DFT results

| crystal | case | functional | perpendicular height of nitrogen measured from the outermost atoms of the clean surface [Å] | d<sub>min</sub>(N–Al) [Å] | d<sub>min</sub>(N–Ta) [Å] | d(N–N) to the nearest other atom of the adlayer [Å] | partial charge on N from Bader analysis [e] |
|---|---|---|---|---|---|---|---|
| activated complex for nitrogen diffusion into the aluminum-terminated (110) face of Al<sub>3</sub>Ta | the most weakly bound atom of an adsorbed layer of 4.3 N atoms/nm² (3 per cell), with the others left on the surface, between its most stable site up to 2.15 Å deep and that 2.15 to 5 Å deep | rev-vdW-DF2 | -3.12 | 1.84 | 1.98 | 4.64 | -2.09 |